{"formula": "lautite (CuAsS)", "case": "(001) slab, 5.4 Å thick film", "xc": "GGA-PBEsol", "average DOS within approximately ±0.2 eV of the Fermi level [states/eV per atom]": 0.300}